At the rev-vdW-DF2//r2SCAN+rVV10 level, the reaction Al* + 3 F* + 2 CO(g) → AlF3(CO)2(g) at the added Al atom (originally bonded to 5 F) on defective α-AlF3(01-12) surface with one AlF3 added as an ad-unit (1.92 nm^2 surface supercell) (remark: not checked against measurements) shows an overall reaction energy per atom removed of 1.87 eV.